Calculated properties

Cs<sub>2</sub>K<sub>2</sub>Ge<sub>3</sub>Ta<sub>2</sub>SiO<sub>15</sub> (space group P1, #1)
functional: HSE06
calculated least direct gap: 5.25 eV

Ba<sub>2</sub>SrO<sub>3</sub> (space group Pnma, #62)
functional: HSE06
calculated least direct gap: 3.65 eV
calculated band gap with spin-orbit coupling: 3.61 eV
density: 5.74 g/cm³
energy above competing phases: 20 meV/atom

sodium perrhenate (NaReO<sub>4</sub>) (space group I4<sub>1</sub>/a, #88)
functional: HSE06
calculated least direct gap: 5.05 eV

Tb<sub>4</sub>O<sub>4</sub>(O<sub>2</sub>)Cl<sub>2</sub> (space group C2/m, #12)
functional: HSE06
remark: 4f levels left out
calculated least direct gap: 5.78 eV
calculated band gap with spin-orbit coupling: 5.50 eV

Hf2ZrO6 (space group P21/c)
functional: HSE06
calculated least direct gap: 5.44 eV
density: 8.65 g/cm³
energy above competing phases: 0 meV/atom

ZrPtSi (space group F-43m, #216)
functional: r²SCAN
calculated least direct gap: 2.16 eV

LiPb3SiSe4Cl3 (space group P63)
functional: HSE06
calculated least direct gap: 3.11 eV
density: 5.41 g/cm³
energy above competing phases: 14 meV/atom

Ga<sub>2</sub>SeS (space group R3m, #160)
functional: HSE06+D3
calculated least direct gap: 2.19 eV
calculated band gap with spin-orbit coupling: 1.89 eV
density: 4.67 g/cm³
energy above competing phases: 11 meV/atom

In<sub>4</sub>AlAs<sub>5</sub> (space group R3m, #160)
functional: HSE06
calculated least direct gap: 0.75 eV
calculated band gap with spin-orbit coupling: 0.62 eV

PrPaO<sub>4</sub> (space group Pbcm, #57)
functional: HSE06
remark: 4f levels left out
calculated least direct gap: 4.59 eV

NaV<sub>2</sub>O<sub>4</sub> (space group Pmmn, #59)
functional: r2SCAN+U
calculated least direct gap: 0.33 eV

Cu<sub>2</sub>In<sub>2</sub>O<sub>5</sub> (space group Pna2<sub>1</sub>, #33)
functional: HSE06
calculated least direct gap: 2.57 eV
density: 6.77 g/cm³
energy above competing phases: 3 meV/atom

CaTe<sub>2</sub>O<sub>5</sub> (space group P2<sub>1</sub>/c, #14)
functional: HSE06
calculated least direct gap: 4.82 eV

Mg<sub>5</sub>Te<sub>4</sub>S (space group I-4m2, #119)
functional: HSE06
calculated least direct gap: 3.06 eV
calculated band gap with spin-orbit coupling: 2.78 eV

In<sub>2</sub>GaAlAs<sub>4</sub> (space group I-4, #82)
functional: HSE06
calculated least direct gap: 1.18 eV
calculated band gap with spin-orbit coupling: 1.07 eV

HgW<sub>2</sub>Se<sub>2</sub>S<sub>2</sub> (space group P6<sub>3</sub>/mmc, #194)
functional: HSE06
calculated least direct gap: 0.96 eV
calculated band gap with spin-orbit coupling: 0.57 eV

K<sub>2</sub>MgS<sub>2</sub> (space group Ibam, #72)
functional: HSE06
calculated least direct gap: 4.16 eV

La<sub>3</sub>BiSe<sub>3</sub> (space group R3c, #161)
functional: HSE06
calculated least direct gap: 0.85 eV
calculated band gap with spin-orbit coupling: 0.63 eV

potassium niobate (KNbO<sub>3</sub>) (space group P2/c, #13)
functional: HSE06
calculated least direct gap: 5.21 eV

Cu<sub>2</sub>InAlTe<sub>4</sub> (space group I-4, #82)
functional: HSE06
calculated least direct gap: 1.55 eV
calculated band gap with spin-orbit coupling: 1.31 eV

sulvanite Cu<sub>3</sub>NbTe<sub>4</sub> (space group P-43m, #215)
functional: r²SCAN
calculated least direct gap: 1.57 eV

RbYHf<sub>2</sub>O<sub>6</sub> (space group P2<sub>1</sub>/m, #11)
functional: HSE06
calculated least direct gap: 5.86 eV

manganese(III) oxide (Mn<sub>2</sub>O<sub>3</sub>) (space group C2/c, #15)
functional: HSE06
calculated least direct gap: 2.81 eV
density: 5.09 g/cm³
energy above competing phases: 34 meV/atom
experiment: Mn2O3 (bixbyite, Tl2O3 type, Ia-3): density = 5.032 g/cm³ (298 K, X-ray density); Mn2O3 (ζ, perovskite, P-1): band gap = 0.45 eV (direct)

RaSi (space group P2<sub>1</sub>2<sub>1</sub>2<sub>1</sub>, #19)
functional: HSE06
calculated least direct gap: 0.25 eV

Cs<sub>2</sub>Pb<sub>2</sub>O<sub>3</sub> (space group I2<sub>1</sub>3, #199)
functional: HSE06
calculated least direct gap: 2.46 eV

Bi3HfGe5BO18 (space group P1)
functional: r2SCANh
calculated least direct gap: 4.31 eV
density: 6.38 g/cm³

Bi<sub>8</sub>In<sub>3</sub>RuTa<sub>3</sub>WO<sub>28</sub> (space group P1, #1)
functional: HSE06
calculated least direct gap: 1.53 eV
calculated band gap with spin-orbit coupling: 1.32 eV
density: 8.70 g/cm³
energy above competing phases: 47 meV/atom

MgHg3Se4 (space group P-43m)
functional: HSE06
calculated least direct gap: 0.76 eV

Ag2SiTe3 (space group Cmc21)
functional: HSE06
calculated least direct gap: 1.36 eV
calculated band gap with spin-orbit coupling: 1.14 eV
density: 5.66 g/cm³
energy above competing phases: 1 meV/atom

TiGe<sub>3</sub>Si<sub>8</sub>N<sub>16</sub> (space group Pm, #6)
functional: HSE06
calculated least direct gap: 3.56 eV
calculated band gap with spin-orbit coupling: 3.37 eV
density: 3.82 g/cm³
energy above competing phases: 39 meV/atom

Li<sub>2</sub>SrO<sub>2</sub> (space group P-3m1, #164)
functional: HSE06
calculated least direct gap: 6.00 eV

CsKLiCuTe<sub>2</sub> (space group P-4m2, #115)
functional: HSEsol
calculated least direct gap: 1.97 eV
calculated band gap with spin-orbit coupling: 1.71 eV
density: 4.64 g/cm³
energy above competing phases: 48 meV/atom